DFT results

BaPd<sub>2</sub>Te<sub>4</sub> [P2<sub>1</sub>/m] / r²SCAN+rVV10 / mean Bader basin volume V<sub>Bader</sub> of Ba 29.4 Å^3 / mean Bader basin volume V<sub>Bader</sub> of Pd 23.2 Å^3 / mean Bader basin volume V<sub>Bader</sub> of Te 35.1 Å^3
Na<sub>5</sub>Eu<sub>4</sub>Si<sub>4</sub>O<sub>16</sub>F [I-4] / r2SCAN / mean Bader basin volume V<sub>Bader</sub> of Na 8.8 Å^3 / mean Bader basin volume V<sub>Bader</sub> of Eu 14.4 Å^3 / mean Bader basin volume V<sub>Bader</sub> of Si 2.8 Å^3 / mean Bader basin volume V<sub>Bader</sub> of O 15.8 Å^3 / mean Bader basin volume V<sub>Bader</sub> of F 12.3 Å^3
shandite-type Pd<sub>3</sub>Tl<sub>2</sub>S<sub>2</sub> / r2SCAN / mean Bader basin volume V<sub>Bader</sub> of Pd 17.2 Å^3 / mean Bader basin volume V<sub>Bader</sub> of Tl 23.1 Å^3 / mean Bader basin volume V<sub>Bader</sub> of S 21.8 Å^3
C<sub>4</sub>H<sub>8</sub>Br<sub>2</sub>CdO<sub>4</sub>Pb<sub>2</sub> [P-1] / r²SCAN+rVV10 / mean Bader basin volume V<sub>Bader</sub> of Pb 26.1 Å^3 / mean Bader basin volume V<sub>Bader</sub> of Cd 16.3 Å^3 / mean Bader basin volume V<sub>Bader</sub> of H 6.7 Å^3 / mean Bader basin volume V<sub>Bader</sub> of C 7.3 Å^3 / mean Bader basin volume V<sub>Bader</sub> of O 12.2 Å^3 / mean Bader basin volume V<sub>Bader</sub> of Br 39.9 Å^3